r2SCAN+rVV10 run on tetragonal Hf0.5Zr0.5O2 (P42/nmc) with cation sites 6.25% occupied by Sc and O sites 1.56% vacant for compensation and 3.12% vacant uncompensated, stress-free, one quasi-random Hf15Zr15Sc2O61 cell finished: effective coordination number of O = 3.4, mean bond length of O = 2.143 Å
optB88-vdW//r2SCAN+rVV10 run on amorphous SiO2 with 4.1 OH per nm², reaction O-H* + SiMe2Cl2 → O-SiMe2Cl* + HCl (SiMe2Cl2 = dichlorodimethylsilane), 1.45 nm² cell (remark: r2SCAN+rVV10 missed its lab check on barriers; one patch of a glass that a learned potential made; the reference surface relaxed to a lower form; the slab has a lower form) finished: transition-state energy (relative to the separated reactants) = 0.15 eV
transition-state theory on r2SCAN+rVV10 run on OH-terminated amorphous Al2O3 (7.2 OH nm⁻²), reaction Mo(CO)6 → Mo(CO)5* + CO at a full inhibitor layer of (dimethylamino)trimethylsilane (bound by SiMe3(NMe2) + H* → SiC3H9* + C2H7N; 2.7 per nm²), 1.11 nm² cell, gas at 10 Pa (remark: not checked against measurements; from a constrained structure, not a true saddle; one patch of a glass that a learned potential made; the separated products may be too high; the slab has a lower form; with estimated vibrations) finished: log10 of the net rate per site in s⁻¹, ignoring competing reactions (150 °C) = -18.9, log10 of the net rate per site in s⁻¹, ignoring competing reactions (250 °C) = -15.4, log10 of the net rate per site in s⁻¹, ignoring competing reactions (350 °C) = -12.9
r2SCAN + T-matrix and Boltzmann transport run on zinc-blende Ge0.5Si0.5, Si-site Au, ordered model, charge -1, no free-carrier scattering (remark: this method missed its lab check on dopants that give free carriers; rough, as its electronic state depends on the k-points; the real, disordered material conducts heat much less well; sensitive to a small gap between the defect's levels) finished: lattice thermal conductivity at 300 K (1e17 defects/cm³) = 123 W/(m K), lattice thermal conductivity at 300 K (1e18 defects/cm³) = 103 W/(m K), lattice thermal conductivity at 300 K (1e19 defects/cm³) = 65.2 W/(m K), lattice thermal conductivity at 300 K (1e20 defects/cm³) = 26.4 W/(m K)
HSE run on cubic boron phosphide, B-site Sn, charge +1 (remark: from a small supercell, whose images affect the defect strongly) finished: on-site force constant of Sn (in any direction) = 23.4 eV/Å²
PBE0-D3(BJ) run on gas-phase reaction S(NEt2)2 → SH(NEt2) + EtN=CHMe (remark: not checked against measurements) finished: reaction enthalpy at 298 K = 44.7 kJ/mol, reaction entropy at 298 K and 1 bar = 189 J/(mol K)
B2GP-PLYP-D3(BJ)//ωB97X-D3(BJ) run on dissociation of NbOCl2 into NbOCl and Cl in the gas phase (remark: not checked against measurements) finished: bond dissociation energy at 0 K = 4.90 eV
ωB97X-D3(BJ) run on gaseous SiCl2(NMe3), name: dichloro(trimethylamine)silicon finished: Si-Cl distance (center to ligand) = 2.137 Å, Si-N distance = 2.056 Å, Cl-Si-Cl angle = 99 degrees, Cl-Si-N angle = 94 degrees